Simulation summary

DD-PBE0 on HSE06 geometries gives a missing boron atom (VB) in hexagonal boron nitride (at the measured lattice, charge -2, spin 1/2, about Cs symmetry, nucleus: B with 3 N at 1.39 to 1.47 Å, 1.39 Å from the atom with the most spin, mean of 2 alike) a ¹¹B isotropic HFCC of -8.14 MHz, a dipolar hyperfine coupling T of ¹¹B (A∥ = a_iso + 2T) of 3.37 MHz, a ¹¹B quadrupolar coupling constant C_Q of 3.58 MHz and an integrated spin magnetization in the atom's Voronoi volume of -0.005 electrons.